Computed values

HfSb (space group P213) was studied in PBEsol+SOC, where its plasma frequency equals 3.9 eV, its rms Fermi velocity √⟨v_F²⟩ equals 0.55 ×10⁶ m/s, its ω_log equals 13 meV, its λ-weighted rms phonon frequency √⟨ω²⟩ equals 15 meV, its electron-phonon coupling constant λ times mean square phonon energy equals 58 meV² and its phonon energy at which the cumulative electron-phonon coupling λ(ω) reaches half its total equals 14 meV.

Sn2SeS (space group P21/m) (at 300 K) was studied in r²SCAN+rVV10, where its median group velocity of heat-carrying phonons along the direction of highest thermal conductivity equals 1.3 km/s and its median τ_ph (heat carriers, highest-κ direction) equals 7.4 ps.

Within r²SCAN+U, tetragonal Cs2KMnF6 (space group I4/mmm) is found to have an rms thermal displacement of F atoms parallel to c at 298 K of 0.146 Å and a F RMS displacement ⊥ c at 298 K of 0.152 Å.

monoclinic CrNbS5 (space group P2_1/m) (for T = 300 K) was studied in r²SCAN+rVV10, where its median group velocity of heat-carrying phonons along the direction of highest thermal conductivity equals 2.3 km/s and its median τ_ph (heat carriers, highest-κ direction) equals 12 ps.

monoclinic YBiTe3 (space group P2_1/m) was studied in r²SCAN+rVV10, where its root mean square displacement (RMSD) of Y along the crystallographic a axis at 298 K equals 0.107 Å, its root-mean-square displacement of yttrium atoms along b at 298 K equals 0.105 Å, its rms thermal displacement of Y atoms parallel to c at 298 K equals 0.128 Å, its root mean square displacement (RMSD) of Bi along the crystallographic a axis at 298 K equals 0.145 Å, its root-mean-square displacement of bismuth atoms along b at 298 K equals 0.124 Å and its rms thermal displacement of Bi atoms parallel to c at 298 K equals 0.134 Å.

Within r²SCAN+U and HSE06, cubic SrLaFeTiO6 (space group F-43m) (remark: has imaginary modes) is found to have a high-frequency dielectric constant of 5.10, an index of refraction of 2.26, an optical birefringence of 0.000, a reflectance in the transparent region below the gap of 0.149, an electronic polarizability α_e of 16.6 Å³ per formula unit and an ω_LO,max of 765 cm-1.

Within r2SCAN, cubic BaSrMgWO6 (space group F-43m) (remark: without LO-TO splitting) is found to have a highest optical phonon frequency at Γ of 839 cm-1.

Sc5Ge3 (space group P63/mcm) (at 600 K) was studied in r2SCAN, where its frequency at 50% cumulative lattice thermal conductivity equals 82 cm-1 and its frequency at 90% cumulative lattice thermal conductivity equals 187 cm-1.

Within r2SCAN, trigonal Ca3Al3SbSi2O14 (space group P321) is found to have an average linear TEC at T = 100 K of 3.8 ×10⁻⁶ K⁻¹, an average linear TEC at T = 200 K of 6.1 ×10⁻⁶ K⁻¹, an average linear TEC at T = 300 K of 7.4 ×10⁻⁶ K⁻¹, an average linear TEC at T = 400 K of 8.2 ×10⁻⁶ K⁻¹, an average linear TEC at T = 500 K of 8.7 ×10⁻⁶ K⁻¹ and an average linear TEC at T = 700 K of 9.1 ×10⁻⁶ K⁻¹.

hexagonal Dy3CuSiSe7 (space group P6_3) was studied in HSE06, where its high-frequency dielectric constant equals 7.64, its index of refraction equals 2.76, its optical birefringence equals 0.048, its reflectance in the transparent region below the gap equals 0.220 and its electronic polarizability α_e equals 45.3 Å³ per formula unit.

monoclinic VO2 (space group C2/c) was studied in r²SCAN+U, where its mean vibrational wavenumber of the V sublattice equals 343 cm-1 and its mean vibrational wavenumber of the O sublattice equals 446 cm-1.

Within r2SCAN, ZrSi2-type TiGe2 is found to have a plasma energy ħω_p along a of 3.4 eV, a b-axis plasma energy of 1.9 eV and an ω_p (E ∥ c) of 3.5 eV.

Within HSE06+SOC, holes in rhombohedral Rb2BaMo2O8 (space group R-3m) (remark: The holes are so heavy that they may hop rather than move in bands, which the calculation assumes) is found to have a max. power factor/τ (T = 300 K) of 9.6 ×10¹⁰ W/(m K² s), a max. power factor/τ (T = 600 K) of 12 ×10¹⁰ W/(m K² s) and a max. power factor/τ (T = 900 K) of 12 ×10¹⁰ W/(m K² s).

Within r2SCAN, monoclinic La(CN2)F (space group P2_1/m) (for T = 600 K) is found to have a lattice thermal conductivity of 1.7 W/m-K, a κ_L (isotopically pure) of 1.7 W/m-K, a lattice thermal conductivity at a crystallite size of 100 nm of 1.5 W/m-K, a phonon thermal diffusivity of 0.66 mm²/s, a ρc_v of 2.65 MJ/(m³ K) and an anharmonic phonon linewidth as a percentage of phonon frequency (weighted by heat capacity) of 7.7.

YMgScS4 (space group Imma) was studied in r2SCAN, where its average on-site force constant of Y equals 155 N/m, its average on-site force constant of Mg equals 90 N/m, its average on-site force constant of Sc equals 129 N/m and its average on-site force constant of S equals 114 N/m.

trigonal Sr2CaO3 (space group P-3m1) was studied in r2SCAN, where its bandgap temperature coefficient dE_g/dT at 300 K equals -0.33 meV/K, its ΔE_g(ZPR) equals -360 meV, its band-gap renormalisation ΔE_g at T = 300 K equals -394 meV, its thermal shift of the energy gap on going from 0 to 300 K equals -34 meV and its average electronic dielectric constant equals 3.50.

Within HSE06+SOC, electrons in orthorhombic CaGa2O4 (space group Pna2_1) is found to have a thermopower S with 1e+18 carriers/cm³ at 300 K of -367 μV/K, a thermopower S with 1e+19 carriers/cm³ at 300 K of -180 μV/K and a thermopower S with 1e+20 carriers/cm³ at 300 K of -53 μV/K.

Within r²SCAN+rVV10, monoclinic ThTe2I2 (space group C2/m) (for T = 600 K) is found to have a lattice thermal conductivity along the a axis within a single 100 nm grain of 0.37 W/m-K, a lattice contribution to the thermal conductivity along b within one grain of size 100 nm of 0.50 W/m-K and a κ_L along c in a single 100 nm grain of 0.22 W/m-K.

Within r²SCAN+U+rVV10 and HSE06, monoclinic CrH2P3O10·2H2O (space group P2/c) is found to have a wavenumber of the most intense infrared band of 2305 cm-1, an IR intensity of the most intense mode of 4745 km/mol, a total infrared intensity of 24525 km/mol and an ω_LO,max of 3754 cm-1.

rhombohedral HgCdSe2 (space group R3m) was studied in r²SCAN+rVV10, where its dν/dP of the highest-wavenumber mode equals 5.7 cm-1/GPa, its Grüneisen constant of the highest-frequency vibration equals 1.66, its lowest mode gamma of vibrations at 50 cm-1 or higher equals 0.9 and its B_0 equals 54 GPa.

CaMgGeO4 olivine was studied in r2SCAN, where its root mean square displacement (RMSD) of Ge along the crystallographic a axis at 298 K equals 0.073 Å, its root-mean-square displacement of germanium atoms along b at 298 K equals 0.070 Å, its rms thermal displacement of Ge atoms parallel to c at 298 K equals 0.058 Å, its root mean square displacement (RMSD) of O along the crystallographic a axis at 298 K equals 0.086 Å, its root-mean-square displacement of oxygen atoms along b at 298 K equals 0.082 Å and its rms thermal displacement of O atoms parallel to c at 298 K equals 0.076 Å.

Within r2SCAN, monoclinic Sr3UO6 (space group P2_1/c) is found to have a theoretical electronic band gap of 2.47 eV.

monoclinic CdSnSbP (space group Cc) (for T = 300 K) was studied in r²SCAN+rVV10, where its lattice thermal conductivity along the a axis within a single 100 nm grain equals 2.7 W/m-K, its lattice contribution to the thermal conductivity along b within one grain of size 100 nm equals 2.6 W/m-K and its κ_L along c in a single 100 nm grain equals 2.5 W/m-K.

Within r²SCAN+SOC, holes in orthorhombic BaGa2O3S (space group Imm2) (remark: The holes are so heavy that they may hop rather than move in bands, which the calculation assumes) is found to have a thermopower S with 1e+18 carriers/cm³ at 600 K of 774 μV/K, a thermopower S with 1e+19 carriers/cm³ at 600 K of 576 μV/K, a thermopower S with 1e+20 carriers/cm³ at 600 K of 377 μV/K and a thermopower S with 1e+21 carriers/cm³ at 600 K of 174 μV/K.